{"formula": "TiMoTc2", "sg": "Fm-3m", "xc": "r2SCAN meta-GGA", "formation enthalpy [eV/atom]": -0.40}